Calculations on an O atom (bonded to 1 In, 2 Ga and 1 Zn; 2.85 Å from the defect) at interstitial H (charge -1; as H on metal; nearest metals Zn at 1.6 Å, Zn at 1.7 Å, Ga at 2.5 Å, Ga at 2.8 Å and In at 3.5 Å) in InGaZnO4 (amorphous) with DFT-r2SCAN (remark: such values missed their lab check; a learned potential made the glass; usually not the lowest form at this charge; includes a lasting rearrangement of the glass) yield a quadrupole coupling C_Q of ¹⁷O of -3.04 MHz and a field-gradient asymmetry η of 0.57.